First-principles data

Pd3Te3Se (Cm, #8) / HSE06+D3(BJ) (remark: doubtful: it includes the strain energy of another functional's geometry) / energy of mixing ΔE_mix (reference states: Pd3Te4 and Pd3Se4, both in space group R-3m): 4.819 meV per atom